{"compound": "CaF2", "space_group": "Fm-3m", "system": "vacancy of F next to interstitial H, charge 0, Td symmetry", "method": "PBEsol at r²SCAN's lattice", "remark": "the H fills the vacancy", "average H–Ca bond length over 4 bonds to the defect H [Å]": 2.357}